Relaxed structures from a DFT study of an ordered monolayer of the amine C18H39N (R-NH2 → RNH2*, R = octadecyl) on bare wurtzite ZnO(10-10)

They can include metastable forms, forms that only their symmetry keeps from distorting, and reference structures, such as a clean host or a free molecule. Many lattices were held, and may come from another functional. Learned potentials proposed many of the starting structures, and made any amorphous part.

A slab (36 C, 78 H, 2 N, 24 O and 24 Zn atoms), relaxed in rev-vdW-DF2 with the first 24 atoms held:
164
Lattice="-6.4513 5.1962 0 -3.2257 -5.1962 0 0 0 54" pbc="T T F"
O -4.84 -3.225 1
O -8.066 1.972 1
O -4.84 1.972 1
Zn -8.07 0.163 1.344
Zn -4.844 0.163 1.344
Zn -1.618 0.163 1.344
Zn -3.227 -2.618 1.815
Zn -6.453 2.578 1.815
Zn -3.227 2.578 1.815
O -6.457 -0.655 1.964
O -3.231 -0.655 1.964
O -6.457 4.541 1.964
O -3.223 -3.256 3.765
O -6.449 1.941 3.765
O -3.223 1.941 3.765
Zn -6.452 -0.017 3.878
Zn -3.227 -0.017 3.878
Zn -6.452 5.179 3.878
Zn -4.836 -2.64 4.675
Zn -8.061 2.556 4.675
Zn -4.836 2.556 4.675
O -8.065 -0.666 4.758
O -4.839 -0.666 4.758
O -1.613 -0.666 4.758
O -4.832 -3.258 6.585
O -8.032 1.931 6.584
O -4.86 1.935 6.583
Zn -8.069 -0.053 6.669
Zn -4.851 -0.048 6.667
Zn -1.616 -0.05 6.665
Zn -3.19 -2.661 7.522
Zn -3.247 2.556 7.504
O -6.457 -0.657 7.642
O -3.235 -0.675 7.611
Zn -6.446 2.54 7.612
O -6.457 4.529 7.621
O -3.174 -3.284 9.433
O -3.224 1.913 9.398
Zn -3.206 -0.078 9.534
O -6.434 1.944 9.519
Zn -6.5 -0.044 9.576
Zn -6.485 5.099 9.553
Zn -4.814 -2.484 9.996
Zn -1.599 -2.54 10.447
Zn -4.795 2.609 10.423
O -8.097 -0.674 10.517
O -4.855 -0.67 10.495
O -1.634 -0.622 10.528
H -4.67 0.527 11.827
H -8.47 0.564 11.751
H -3.291 1.362 12.129
N -4.314 1.473 12.123
N -8.277 1.508 12.177
H -3.768 -3.017 12.628
H -7.372 1.394 12.644
H -7.285 -1.271 13.024
H -2.151 -1.161 12.995
C -2.815 -3.201 13.16
H -5.858 2.171 13.349
C -4.783 1.941 13.435
C -2.302 -1.911 13.796
H -3.021 -3.964 13.938
C -4.072 3.216 13.875
H -6.241 -2.208 14.121
H -4.68 1.16 14.212
H -7.749 3.078 14.219
H -4.172 -1.073 14.51
H -2.376 0.666 14.797
H -5.807 4.114 14.78
C -3.176 -1.343 14.913
H -7.171 0.629 14.852
C -4.776 3.84 15.08
C -2.527 -0.119 15.566
H -3.355 -2.118 15.685
C -7.311 -0.123 15.652
H -1.511 -0.397 15.91
H -4.885 3.083 15.882
H -6.295 -0.393 15.997
H -4.325 0.741 16.425
H -9.114 0.762 16.452
H -5.71 -2.733 16.574
H -7.303 2.506 16.595
C -3.302 0.467 16.748
C -8.096 0.503 16.804
C -7.434 1.747 17.391
C -2.622 1.694 17.359
H -3.428 -0.311 17.526
H -8.235 -0.251 17.604
H -4.828 -3.78 17.692
H -6.414 1.49 17.738
H -2.788 -2.576 18.203
H -4.411 2.571 18.206
H -5.801 -0.896 18.333
H -0.969 -0.837 18.351
C -1.769 -2.838 18.55
C -3.388 2.303 18.535
C -5.937 -1.656 19.128
C -1.101 -1.599 19.144
H -3.516 1.539 19.327
H -8.356 1.597 19.343
H -4.917 -1.925 19.467
H -6.532 3.332 19.483
H -7.731 -0.771 19.955
H -2.897 -0.723 19.973
H -4.29 -4.19 20.115
H -5.903 0.962 20.082
C -6.71 -1.036 20.294
C -1.877 -0.99 20.311
C -6.037 0.206 20.88
C -1.201 0.244 20.907
H -6.842 -1.793 21.091
H -2.01 -1.754 21.102
H -5.016 -0.059 21.22
H -0.182 -0.027 21.246
H -7.83 1.095 21.704
H -2.995 1.126 21.734
H -5.997 2.824 21.839
H -4.383 -2.345 21.873
C -6.81 0.827 22.044
C -1.975 0.857 22.073
C -6.134 2.065 22.634
C -4.524 -3.104 22.667
H -6.946 0.069 22.84
H -2.111 0.095 22.865
H -3.506 -3.376 23.011
H -5.115 1.796 22.976
H -6.318 -2.215 23.484
H -1.475 -2.241 23.457
H -4.481 -0.492 23.636
H -6.092 4.681 23.602
C -5.301 -2.487 23.829
C -6.908 2.684 23.798
C -4.626 -1.253 24.428
C -6.232 3.92 24.395
H -5.443 -3.248 24.621
H -7.048 1.924 24.591
H -5.214 3.648 24.737
H -3.61 -1.527 24.774
H -6.421 -0.362 25.239
H -1.574 -0.387 25.214
H -2.962 -3.862 25.382
H -4.583 1.356 25.413
C -0.559 -0.662 25.559
C -5.407 -0.638 25.588
C -3.109 -4.629 26.168
C -4.732 0.589 26.199
H -7.154 3.769 26.347
H -5.555 -1.403 26.375
H -8.546 0.291 26.516
H -3.719 0.312 26.549
H -4.9 -3.735 26.978
H -6.525 1.482 27.006
H -3.041 -2.014 27.18
H -4.672 3.207 27.21
C -3.891 -4.017 27.331
C -5.516 1.201 27.361
C -3.201 -2.796 27.94
C -4.828 2.423 27.969
H -5.67 0.43 28.14
H -0.819 0.408 28.11
H -2.214 -3.064 28.353
H -3.838 2.157 28.378
H -3.797 -2.355 28.755
H -5.422 2.861 28.787

A slab (36 C, 78 H, 2 N, 24 O and 24 Zn atoms), relaxed in rev-vdW-DF2 with the first 24 atoms held:
164
Lattice="9.677 0 0 0 5.1962 0 0 0 54" pbc="T T F"
O 1.611 1.972 1
O 4.837 1.972 1
O 8.062 1.972 1
Zn 1.607 0.163 1.344
Zn 4.833 0.163 1.344
Zn 8.059 0.163 1.344
Zn 3.224 2.578 1.815
Zn 6.45 2.578 1.815
Zn 9.676 2.578 1.815
O 3.22 4.541 1.964
O 6.446 4.541 1.964
O 9.671 4.541 1.964
O 0.003 1.941 3.765
O 3.228 1.941 3.765
O 6.454 1.941 3.765
Zn -0.001 5.179 3.878
Zn 3.225 5.179 3.878
Zn 6.45 5.179 3.878
Zn 1.616 2.556 4.675
Zn 4.841 2.556 4.675
Zn 8.067 2.556 4.675
O 1.612 4.53 4.758
O 4.838 4.53 4.758
O 8.064 4.53 4.758
O 1.578 1.933 6.589
O 4.831 1.939 6.586
O 8.104 1.933 6.588
Zn 1.6 5.144 6.665
Zn 8.089 5.144 6.665
Zn 4.836 5.151 6.658
Zn 3.189 2.542 7.52
Zn 6.482 2.539 7.5
Zn 0.002 2.537 7.646
O 0.006 4.528 7.644
O 3.225 4.528 7.607
O 6.457 4.524 7.588
O 3.195 1.922 9.43
O 6.468 1.919 9.406
Zn 3.229 5.128 9.529
Zn 6.461 5.122 9.503
O 0.003 1.939 9.553
Zn 0.016 5.127 9.568
Zn 4.836 2.737 9.995
Zn 1.632 2.613 10.497
Zn 8.04 2.621 10.456
O 1.635 4.53 10.502
O 8.062 4.535 10.478
O 4.852 4.555 10.476
H 7.79 0.496 11.626
H 1.85 0.483 11.677
N 7.582 1.431 12.106
N 1.918 1.425 12.183
H 6.564 1.444 12.234
H 3.976 1.889 12.333
H 1.117 1.46 12.818
H 3.942 4.718 12.783
C 3.161 1.515 12.984
H 9.343 4.87 13.06
H 9.117 2.22 13.331
C 8.271 1.512 13.41
C 3.578 0.176 13.599
H 3.018 2.282 13.767
C 8.763 0.144 13.88
H 7.889 4.68 14.042
H 2.683 4.886 14.034
H 7.594 1.957 14.162
H 5.524 0.859 14.285
H 5.593 3.583 14.477
C 4.643 0.32 14.688
H 0.993 3.569 14.761
H 0.8 0.894 14.976
C 9.614 0.218 15.144
C 5.098 4.176 15.273
H 4.252 0.959 15.505
H 4.207 3.591 15.574
C 0.454 4.053 15.601
H 9.274 3.391 15.833
H 9.033 0.685 15.963
H 6.92 4.913 16.193
H 7.005 2.389 16.272
H 2.393 2.256 16.486
C 6.033 4.314 16.478
H 2.249 4.779 16.565
C 1.378 4.141 16.812
C 6.489 2.974 17.059
H 5.602 2.374 17.341
C 1.867 2.782 17.308
H 5.521 4.899 17.268
H 0.996 2.147 17.561
H 0.851 4.661 17.637
H 8.404 1.199 18.027
H 8.296 3.723 17.995
H 3.795 0.991 18.23
C 7.416 3.11 18.27
H 3.667 3.514 18.26
C 2.791 2.887 18.519
C 7.888 1.766 18.827
C 3.268 1.535 19.041
H 7.008 1.153 19.104
H 6.897 3.676 19.068
H 2.392 0.909 19.299
H 2.267 3.428 19.331
H 0.019 2.51 19.76
H 0.14 5.184 19.761
C 8.82 1.89 20.034
H 5.062 2.28 19.996
H 5.195 4.954 19.98
C 4.187 1.652 20.255
C 9.299 0.541 20.571
C 4.668 0.304 20.788
H 8.304 2.444 20.843
H 8.423 5.116 20.84
H 3.793 4.873 21.05
H 3.658 2.196 21.062
H 1.43 1.279 21.507
H 1.555 3.953 21.496
H 6.459 1.061 21.738
H 6.606 3.736 21.733
C 0.555 0.657 21.777
C 5.587 0.43 22
C 1.036 4.502 22.308
C 6.074 4.283 22.538
H 0.038 1.205 22.589
H 0.161 3.879 22.577
H 5.056 0.976 22.806
H 5.202 3.653 22.8
H 2.84 0.05 23.249
H 2.978 2.725 23.238
H 8.007 2.521 23.502
C 1.966 4.619 23.515
H 7.865 5.042 23.489
C 6.991 4.415 23.753
C 2.451 3.27 24.046
H 1.577 2.643 24.309
C 7.473 3.073 24.301
H 1.445 5.165 24.326
H 6.598 2.447 24.562
H 6.459 4.968 24.552
H 4.418 1.514 25.003
H 4.243 4.024 25.001
H 9.399 1.313 25.267
C 3.372 3.392 25.261
H 9.258 3.838 25.256
C 8.386 3.208 25.519
C 3.859 2.047 25.799
H 2.988 1.406 26.032
C 8.872 1.868 26.069
H 2.84 3.934 26.067
H 8 1.244 26.342
H 7.851 3.758 26.318
H 5.788 0.27 26.805
H 5.615 2.81 26.807
H 1.121 0.08 27.05
C 4.743 2.172 27.041
H 0.994 2.62 27.001
C 0.119 2.004 27.279
C 5.218 0.821 27.573
C 0.588 0.657 27.825
H 4.181 2.705 27.831
H 4.365 0.186 27.864
H 9.271 2.565 28.075
H 9.411 0.044 28.158
H 5.869 0.935 28.455
H 1.271 0.778 28.681

A slab (18 C, 39 H, 1 N, 16 O and 16 Zn atoms), relaxed in rev-vdW-DF2 with the first 16 atoms held:
90
Lattice="6.4513 0 0 0 5.1962 0 0 0 54" pbc="T T F"
O 1.611 1.972 1
O 4.837 1.972 1
Zn 1.607 0.163 1.344
Zn 4.833 0.163 1.344
Zn 3.224 2.578 1.815
Zn 6.45 2.578 1.815
O 3.22 4.541 1.964
O 6.446 4.541 1.964
O 0.003 1.941 3.765
O 3.228 1.941 3.765
Zn 3.225 5.179 3.878
Zn 6.45 5.179 3.878
Zn 1.616 2.556 4.675
Zn 4.841 2.556 4.675
O 1.612 4.53 4.758
O 4.838 4.53 4.758
O 1.609 1.94 6.596
O 4.839 1.924 6.575
Zn 1.613 5.149 6.665
Zn 4.841 5.137 6.665
Zn 3.243 2.542 7.541
Zn 6.428 2.545 7.548
O 0.003 4.529 7.623
O 3.226 4.527 7.616
O 3.245 1.925 9.452
O 6.412 1.925 9.465
Zn 3.244 5.129 9.546
Zn 0.002 5.13 9.559
Zn 1.603 2.731 10.039
Zn 4.825 2.613 10.488
O 4.847 4.524 10.483
O 1.624 4.557 10.489
H 4.903 0.491 11.732
H 2.714 0.924 12.24
N 4.74 1.441 12.178
H 2.836 3.438 12.41
H 5.51 1.648 12.824
C 3.45 1.415 12.905
C 2.969 2.803 13.307
H 0.907 2.204 13.486
H 0.881 4.682 13.552
H 3.532 0.771 13.803
H 3.744 3.301 13.922
C 1.661 2.743 14.093
C 1.115 4.117 14.476
H 5.57 0.81 14.891
H 5.534 3.481 14.855
H 1.801 2.132 15.006
H 1.906 4.691 14.997
C 6.334 4.042 15.375
C 5.801 0.214 15.794
H 3.809 2.11 16.179
H 3.763 4.78 16.156
H 0.146 0.774 16.322
H 0.121 3.45 16.28
C 4.561 0.144 16.682
C 4.034 1.519 17.088
H 1.994 0.899 17.449
H 2.042 3.425 17.465
H 4.833 2.077 17.614
H 4.789 4.749 17.59
C 2.793 1.459 17.974
C 2.268 2.837 18.376
H 0.229 2.217 18.741
H 0.275 4.745 18.773
H 3.017 0.871 18.885
H 3.068 3.396 18.899
C 1.029 2.776 19.265
C 0.502 4.149 19.678
H 4.916 3.516 20.029
H 4.919 0.837 20.111
H 1.258 2.183 20.173
H 1.299 4.705 20.208
C 5.712 4.069 20.565
C 5.175 0.234 21.004
H 3.159 4.758 21.394
H 5.974 0.796 21.525
H 3.171 2.097 21.489
H 5.942 3.462 21.461
C 3.956 0.126 21.918
C 3.402 1.474 22.375
H 1.38 0.784 22.683
H 1.349 3.33 22.81
H 4.219 4.713 22.805
H 4.185 2.024 22.933
C 2.149 1.348 23.244
C 1.582 2.697 23.682
H 2.382 0.734 24.134
H 0.656 2.579 24.268
H 2.305 3.249 24.303

A slab (18 C, 39 H, 1 N, 16 O and 16 Zn atoms), relaxed in rev-vdW-DF2 with the first 16 atoms held:
90
Lattice="-3.2257 5.1962 0 -3.2257 -5.1962 0 0 0 54" pbc="T T F"
O -4.84 1.972 1
O -1.615 1.972 1
Zn -4.844 0.163 1.344
Zn -1.618 0.163 1.344
Zn -3.227 -2.618 1.815
Zn -3.227 2.578 1.815
O -3.231 -0.655 1.964
O -3.231 4.541 1.964
O -3.223 -3.255 3.765
O -3.223 1.941 3.765
Zn -3.227 -0.017 3.878
Zn -3.227 5.179 3.878
Zn -4.836 2.556 4.675
Zn -1.61 2.556 4.675
O -4.839 -0.666 4.758
O -1.613 -0.666 4.758
O -1.614 1.923 6.573
O -4.842 1.95 6.603
Zn -1.614 -0.062 6.666
Zn -4.839 -0.036 6.664
Zn -3.201 2.557 7.539
Zn -3.256 -2.657 7.554
O -3.229 -0.671 7.616
O -3.224 4.542 7.627
O -3.19 1.932 9.443
O -3.273 -3.266 9.478
Zn -3.247 -0.064 9.539
Zn -3.192 5.133 9.568
Zn -1.615 -2.492 10.042
Zn -4.848 -2.543 10.503
O -1.61 -0.663 10.482
O -4.827 -0.636 10.505
H -1.616 0.517 11.753
H -3.887 1.251 11.846
N -1.834 1.456 12.187
C -3.219 1.404 12.712
H -1.165 1.631 12.945
H -5.511 -0.076 13.045
H -3.135 -0.681 13.217
H -3.468 2.379 13.165
C -3.488 0.26 13.683
C -4.981 0.139 13.994
H -5.359 1.114 14.368
H -0.92 -1.207 14.466
H -4.949 -1.925 14.643
H -2.91 0.399 14.617
C -5.296 -0.943 15.026
C -3.552 4.165 15.384
H -0.663 -0.051 15.776
H -2.711 -2.393 15.868
H -4.708 -0.76 15.947
H -3.519 2.098 16.024
C -3.86 3.078 16.413
C -2.114 -2.21 16.782
H -2.455 -1.232 17.175
H -1.265 1.608 17.276
H -3.264 3.26 17.328
H -5.294 0.918 17.419
C -2.413 -3.3 17.811
C -3.89 -3.398 18.187
H -4.235 -2.42 18.576
H -3.036 0.419 18.7
H -5.039 2.08 18.724
H -0.61 -0.268 18.83
C -0.955 0.71 19.221
C -2.43 0.609 19.607
H -2.774 1.587 20
H -3.576 -4.297 20.129
H -4.793 -0.779 20.139
H -2.364 -1.456 20.247
C -2.709 -0.48 20.642
C -4.18 -0.586 21.041
H -4.523 0.391 21.434
H -2.097 -0.29 21.546
H -3.315 3.226 21.611
H -4.116 -2.652 21.681
C -4.449 -1.674 22.081
C -2.688 3.423 22.503
H -3.024 4.402 22.898
H -3.823 -1.487 22.974
H -5.029 2.045 23.064
H -2.602 1.362 23.157
C -2.944 2.339 23.551
C -4.412 2.227 23.964
H -1.527 -1.999 24.373
H -2.323 2.54 24.446
H -4.346 0.14 24.599
C -4.664 1.121 24.989
H -5.731 1.046 25.252
H -4.102 1.306 25.919

A slab (18 C, 39 H, 1 N, 16 O and 16 Zn atoms), relaxed in rev-vdW-DF2 with the first 16 atoms held:
90
Lattice="6.4513 0 0 0 5.1962 0 0 0 54" pbc="T T F"
O 1.611 1.972 1
O 4.837 1.972 1
Zn 1.607 0.163 1.344
Zn 4.833 0.163 1.344
Zn 3.224 2.578 1.815
Zn 6.45 2.578 1.815
O 3.22 4.541 1.964
O 6.446 4.541 1.964
O 0.003 1.941 3.765
O 3.228 1.941 3.765
Zn 3.225 5.179 3.878
Zn 6.45 5.179 3.878
Zn 1.616 2.556 4.675
Zn 4.841 2.556 4.675
O 1.612 4.53 4.758
O 4.838 4.53 4.758
O 1.604 1.939 6.597
O 4.842 1.923 6.574
Zn 1.608 5.147 6.666
Zn 4.846 5.135 6.665
Zn 3.243 2.539 7.532
Zn 6.426 2.543 7.556
O 0.002 4.528 7.632
O 3.227 4.524 7.607
O 3.251 1.919 9.439
O 6.408 1.923 9.476
Zn 3.248 5.121 9.532
Zn 0 5.128 9.573
Zn 1.609 2.723 10.032
Zn 4.821 2.613 10.495
O 1.631 4.547 10.479
O 4.842 4.525 10.499
H 4.82 0.502 11.748
H 2.56 1.151 11.964
N 4.623 1.448 12.188
H 3.123 3.584 12.728
C 3.262 1.43 12.773
H 0.808 2.982 12.831
H 5.325 1.639 12.912
C 2.874 2.754 13.417
H 3.181 0.615 13.515
C 1.383 2.822 13.766
H 5.497 4.381 14.091
H 1.054 1.853 14.191
H 3.474 2.901 14.335
H 1.459 4.892 14.38
C 1.054 3.937 14.76
C 6.013 4.104 15.033
H 5.582 3.13 15.34
H 3.713 0.419 15.439
H 1.582 3.742 15.714
H 6.157 0.92 15.824
C 5.711 5.145 16.114
C 4.219 0.135 16.38
H 1.931 1.656 16.701
H 3.775 4.361 16.676
H 6.22 4.855 17.053
H 4.359 2.149 17.16
C 3.903 1.181 17.447
C 2.403 1.372 17.662
H 1.948 0.401 17.943
H 0.068 2.847 18.01
H 4.382 0.898 18.404
H 2.499 3.391 18.436
C 2.065 2.414 18.725
C 0.565 2.575 18.961
H 0.133 1.598 19.254
H 4.683 4.079 19.353
H 2.557 2.141 19.679
H 0.659 4.594 19.735
C 0.233 3.615 20.03
C 5.189 3.77 20.289
H 4.757 2.784 20.551
H 2.919 0.142 20.664
H 0.742 3.343 20.974
H 5.35 0.546 21.168
C 4.87 4.771 21.399
C 3.374 4.987 21.611
H 2.891 4.014 21.829
H 1.127 1.355 21.93
H 5.331 4.426 22.346
H 3.549 1.746 22.526
C 3.046 0.779 22.73
C 1.544 1.011 22.895
H 1.05 0.046 23.106
H 3.472 0.411 23.683
H 1.663 2.993 23.804
C 1.196 2.013 23.995
H 0.107 2.17 24.069
H 1.552 1.663 24.977
